DFT results

Calculations on wurtzite GaN with In on 8.33% of the cation sites ((0001) film at -1% biaxial strain, one quasi-random Ga44In4N48 cell) with r2SCAN+rVV10 yield a crystal volume per cation-sublattice site of 22.89 Å³, a ratio of the c to the a lattice parameter of 1.652, an internal parameter u averaged over the cell of 0.3743 and an average in-plane stress (positive = tensile, negative = compressive) of -4.5 GPa. Calculations on wurtzite AlN with Sc on 33.3% of the cation sites ((0001) film at +1% biaxial strain, one quasi-random Al32Sc16N48 cell, lowest unconstrained path found for polarization reversal in 48 formula units) with r2SCAN+rVV10 yield a cell volume per cation at the saddle point of 23.17 Å³, an axial ratio c/a at the transition state of 1.497 and a computed band-gap energy (at the transition state) of 3.16 eV. With r2SCAN+rVV10, we obtain for Y-doped rocksalt AlN with 33.3% of the cation sites substituted (σ = 0, single SQS configuration, Al32Y16N48) a crystal volume per cation-sublattice site of 22.14 Å³. Calculations on rock salt Al0.75Sc0.25N with In on 4.17% of the cation sites (stress-free, one quasi-random Al34Sc12In2N48 cell) with r2SCAN+rVV10 yield a crystal volume per cation-sublattice site of 18.52 Å³. With r2SCAN+rVV10, we obtain for silicon-doped HfO2 in the polar Pca2_1 phase, Si on 6.25% of cation sites ((001) film with εxx = εyy = -3% in the film plane, one Hf30Si2O64 SQS supercell, all polar units switched together via the tetragonal phase) (remark: the tetragonal structure is distorted) a cell volume per cation at the saddle point of 31.90 Å³ and a computed band-gap energy (at the transition state) of 4.69 eV. With r2SCAN+rVV10, we obtain for La-substituted wurtzite AlN (8.33% cation-site substitution) (ε = -2% (biaxial), (0001) film, Al44La4N48 SQS supercell, collective wurtzite-to-wurtzite inversion via the layered-hexagonal geometry) a cell volume per cation at the saddle point of 21.96 Å³, an axial ratio c/a at the transition state of 1.676 and a computed band-gap energy (at the transition state) of 2.88 eV. With r2SCAN+rVV10, we obtain for lithium- and yttrium-codoped wurtzite ZnO, with 16.7% and 16.7% of cation sites occupied, respectively (σ = 0, single SQS configuration, Zn32Li8Y8O48) a crystal volume per cation-sublattice site of 24.34 Å³, a ratio of the c to the a lattice parameter of 1.521 and an internal parameter u averaged over the cell of 0.3968. Calculations on titanium-doped ZrO2 in the polar Pca2_1 phase, Ti on 6.25% of cation sites (epitaxially strained to the (001) plane of the polar phase at -3% biaxial strain, in its own lowest-energy orientation, single Zr30Ti2O64 SQS) with r2SCAN+rVV10 yield a crystal volume per cation-sublattice site of 33.16 Å³ and an average in-plane stress (positive = tensile, negative = compressive) of -4.3 GPa. With r2SCAN+rVV10, we obtain for Y-substituted polar orthorhombic Hf0.5Zr0.5O2 with Y on 6.25% of cation sites and 1.56% of the O sites vacant to compensate it ((111) film, +3% biaxial strain, Hf15Zr15Y2O63 SQS cell, homogeneous polarization switching via Pbcm with O crossing the cation planes) a cell volume per cation at the saddle point of 34.47 Å³ and a computed band-gap energy (at the transition state) of 3.93 eV. Calculations on tetragonal (P42/nmc) Hf0.5Zr0.5O2 with La on 12.5% of the cation sites and F on 6.25% of the anion sites (stress-free, one quasi-random Hf14Zr14La4O60F4 cell) with r2SCAN+rVV10 (remark: the tetragonal cell is distorted, and is tetragonal only on average) yield a crystal volume per cation-sublattice site of 35.18 Å³. Calculations on cerium-doped HfO2 in the polar Pca2_1 phase, Ce on 6.25% of cation sites ((111) film, -3% epitaxial strain, one Hf30Ce2O64 SQS supercell) with r2SCAN+rVV10 yield a crystal volume per cation-sublattice site of 32.49 Å³, a mean polar off-site displacement of the anion sublattice from fluorite of 0.290 Å and an average in-plane stress (positive = tensile, negative = compressive) of -13.5 GPa. Calculations on tetragonal P42/nmc HfO2 with Sn substituting 6.25% of the cations (σ = 0, single SQS configuration, Hf30Sn2O64) with r2SCAN+rVV10 yield a crystal volume per cation-sublattice site of 33.26 Å³. Calculations on tetragonal P42/nmc ZrO2 with Ba substituting 3.12% of the cation sites and charge-compensating vacancies on 1.56% of the O sites (epitaxially strained to the (111) plane of the polar phase at +2% biaxial strain, in its own lowest-energy orientation, single Zr31BaO63 SQS) with r2SCAN+rVV10 (remark: the tetragonal cell is distorted, and is tetragonal only on average) yield a crystal volume per cation-sublattice site of 34.60 Å³ and an average in-plane stress (positive = tensile, negative = compressive) of 3.7 GPa. With r2SCAN+rVV10, we obtain for wurtzite Al0.75Sc0.25N with Si on 18.8% of the cation sites and compensating vacancies on 6.25% of the cation sites (stress-free, one quasi-random Al24Sc12Si9N48 cell) a crystal volume per cation-sublattice site of 21.81 Å³, a ratio of the c to the a lattice parameter of 1.503 and an internal parameter u averaged over the cell of 0.4066. Calculations on Cd-doped rocksalt ZnO with 4.17% of the cation sites substituted (σ = 0, single SQS configuration, Zn46Cd2O48) with r2SCAN+rVV10 yield a crystal volume per cation-sublattice site of 19.53 Å³. With r2SCAN+rVV10, we obtain for t-ZrO2 (P42/nmc) (polar-phase (001) in-plane lattice, ε∥ = -3%, this phase in its lowest-energy epitaxial orientation) a crystal volume per cation-sublattice site of 32.91 Å³ and an average in-plane stress (positive = tensile, negative = compressive) of -8.6 GPa. With r2SCAN+rVV10, we obtain for beryllium- and oxygen-doped cubic rocksalt Al0.67Sc0.33N (2.08% of cation sites and 2.08% of anion sites, respectively) (σ = 0, single SQS configuration, Al31Sc16BeN47O) a crystal volume per cation-sublattice site of 18.67 Å³. With r2SCAN+rVV10, we obtain for tetragonal P42/nmc Hf0.5Zr0.5O2 with Fe substituting 6.25% of the cation sites and charge-compensating vacancies on 1.56% of the O sites (σ = 0, single SQS configuration, Hf15Zr15Fe2O63) a crystal volume per cation-sublattice site of 33.23 Å³ and a net spin magnetic moment of the simulation cell, parallel initial spins of 10 Bohr magnetons. With r2SCAN+rVV10, we obtain for wurtzite GaN with Mg on 33.3% of the cation sites and Nb on 16.7% of the cation sites (stress-free, one quasi-random Ga24Mg16Nb8N48 cell, lowest unconstrained path found for polarization reversal in 48 formula units) a cell volume per cation at the saddle point of 24.89 Å³, an axial ratio c/a at the transition state of 1.587 and a computed band-gap energy (at the transition state) of 1.70 eV. With r2SCAN+rVV10, we obtain for tetragonal (P42/nmc) ZrO2 with Al on 12.5% of the cation sites and Mo on 6.25% of the cation sites (stress-free, one quasi-random Zr26Al4Mo2O64 cell) (remark: the tetragonal cell is distorted, and is tetragonal only on average) a crystal volume per cation-sublattice site of 33.23 Å³. Calculations on polar orthorhombic ZrO2 doped with 6.25% Ge (cation-site basis), dopant-ordered by filling adjacent cation planes perpendicular to the Pca2_1 c axis in turn (free of stress, Zr30Ge2O64 per cell, easiest unconstrained route found for 180° polarization switching in 32 formula units) with r2SCAN+rVV10 yield a cell volume per cation at the saddle point of 33.94 Å³ and a computed band-gap energy (at the transition state) of 4.44 eV. Calculations on polar orthorhombic (Pca21) Hf0.5Zr0.5O2 with Ca on 3.12% of the cation sites and compensating vacancies on 1.56% of the O sites (clamped to the polar phase's (001) plane at 0% biaxial strain, in its own lowest orientation, one quasi-random Zr16Hf15CaO63 cell) with r2SCAN+rVV10 yield a crystal volume per cation-sublattice site of 33.68 Å³ and an average in-plane stress (positive = tensile, negative = compressive) of 0.0 GPa. With r2SCAN+rVV10, we obtain for polar orthorhombic ZrO2 whose cation sites are 6.25% La and 3.12% Si, with 1.56% of the O sites vacant to compensate (zero external stress, single Zr29La2SiO63 SQS cell, lowest-lying free (unconstrained) switching path found, 32-f.u. cell) a cell volume per cation at the saddle point of 34.52 Å³ and a computed band-gap energy (at the transition state) of 4.04 eV. Calculations on Gd-substituted Pbca ZrO2 (antipolar orthorhombic), Gd/(all cations) = 6.25%, compensating O vacancy site fraction = 1.56% (epitaxially strained to the (111) plane of the polar phase at 0% biaxial strain, in its own lowest-energy orientation, single Zr30Gd2O63 SQS) with r2SCAN+rVV10 yield a crystal volume per cation-sublattice site of 34.16 Å³ and an average in-plane stress (positive = tensile, negative = compressive) of 0.5 GPa.